First-principles data

Y2Rh2In in Immm by r2SCAN+D3(BJ) → density of states within about 0.2 eV of the Fermi level 0.573 states/eV per atom
tetragonal Ba$_2$PtCuN in P4/mmm by vdW-DF-cx → density of states within about 0.2 eV of the Fermi level 0.407 states/eV per atom
ZrHfS3Te in P3m1, -0.5% biaxial strain in the (0001) plane by r2SCAN+rVV10 → volume 24.7 Å³/atom
AuSnSb in P3m1 by r2SCAN meta-GGA → volume 24.9 Å³/atom
Au2Ga2P2SbAs in P2 by HSE06 hybrid DFT (remark: without LO-TO splitting) → highest zone-center phonon 384 cm-1
InMnGaF6 in P312, -3% biaxial strain in the (0001) plane by AM05 → largest spin moment on one atom 4.578 μB, energy relative to the unstrained cell 8.532 meV/atom, mean in-plane stress, positive in tension -2.722 GPa
CsNbCl6 in R-3, at 4 GPa by HSE06 hybrid DFT → lowest optical phonon at the zone centre (negative if imaginary) 65.04 cm⁻¹
cubic AuPdSn in F$\bar{4}$3m by PBEsol+DMFT → computed band gap 0.00 eV
CsSnO6I in P312 by DFT (PBEsol) → electron effective mass 0.57 m_e
tetragonal B$_3$As$_2$Sb in I$\bar{4}$m2, biaxial ε$_∥$ = -2%, (001) plane by DD-RSH-CAM → computed smallest direct gap 1.625 eV
tetragonal W$_3$Mo in P4/mmm by TM → density of states within about 0.2 eV of the Fermi level 0.500 states/eV per atom, mean Fermi velocity 6.137 10⁵ m/s
SnTiSi2O7 in C2, on the lattice of SnZrSi2O7 by DFT (PBEsol) → lowest optical phonon at the zone centre (negative if imaginary) -41.63 cm⁻¹, mean electronic relative permittivity 5.190, long-wavelength refractive index (mean over directions) 2.278
trigonal Al$_3$As$_2$Sb in P3m1 by DFT (PBEsol) (remark: doubtful) → electron effective mass 0.10 m_e
In3Ge in I4/mmm by DFT-LDA → volume 22.9 Å³/atom
tetragonal EuMnCoP$_2$ in I$\bar{4}$m2 by r2SCAN meta-GGA (remark: doubtful: it relaxed to a cell whose proportions differ from the given one's by over 8%; without LO-TO splitting) → highest zone-center phonon 368 cm-1
orthorhombic As$_2$Al$_2$N$_3$P in Pmm2 by PET-OMAD-S (machine-learned potential) → formation energy -0.08 eV/atom